* Cu3SnO4 in Pnnm: r2SCAN+rVV10 net magnetic moment μ 0.00 μB/atom
* MnNbN in P4/nmm, no. 129: DFT-PBEsol net magnetic moment μ 0.00 μB/atom